First-principles data

r²SCAN+rVV10 gives Na3CeNp2Se6 [C2/m, #12] a volume magnetization μ_0M of 0.32 T.